| formula | space group | system | theory | calculated Eg [eV] | expt. |
|---|---|---|---|---|---|
| orthorhombic As1 Cr1 Pd1 | Pnma, No. 62 | (010) surface plane, 7.5 Å film | r2SCAN+rVV10 | 0.00 | - |
| hexagonal Ba1 Si2 | P6/mmm, No. 191 | - | HSE06 hybrid DFT | 0.00 | Ba1 Si2 (orthorhombic): band gap = 1.3 eV (polycrystal, resistivity vs temperature) |